Calculated properties

RuIrSe4 (space group P2_1/c) by r²SCAN+rVV10 → net magnetization 0.00 μB/atom
YCr2Si2C (space group P4/mmm) by GGA-PBEsol (remark: the magnetic order is undecided) → net magnetization 0.17 μB/atom
AsF5 (arsenic pentafluoride) (space group R32) by r²SCAN+rVV10 → net magnetization 0.00 μB/atom
MnO (manganese(II) oxide) (space group Pa-3) by r²SCAN+U → net magnetization 0.00 μB/atom
Zn3HfO5 (space group P63/mmc) by r²SCAN → net magnetization 0.00 μB/atom
Cs23Ti12O35 (space group P1) by r²SCAN+U (remark: the magnetic order is undecided) → net magnetization 0.01 μB/atom
FeScSb2O6 (space group P1) by r²SCAN+U+rVV10 → net magnetization 0.17 μB/atom
TaMn2Fe6 (space group I4_1/amd) by r²SCAN → net magnetization 2.16 μB/atom